Calculated properties

A sheet of In3GaSe4 (Pm) (2-layer) was studied in r²SCAN+D4, where its m_h* (harmonic average over directions) equals 2.400 m_0.
A Zn atom occupying a Ga lattice site (site 4 of 4) in Ga4Se3S (P3m1) (biaxial ε_∥ = +2% on (0001), doping level 1/16) was studied in SevenNet-0+D3(BJ) (machine-learned potential), where its ΔE_sub equals 0.59 eV.
Within r2SCAN, F substituting for O (next to 2 Ge and 1 Si) in GeSiO4 (Cmmm) (1 in 16) is found to have a ΔE_sub of 2.76 eV.
Within PBEsol, a (110) film of Cs2PtBr6 (thickness ≈ 8 Å, H substituted for the outermost Br) is found to have a distance between the outermost atomic planes of 6.313 angstrom and a shortest interatomic distance between a substituted site and the remainder of the film of 1.545 angstrom.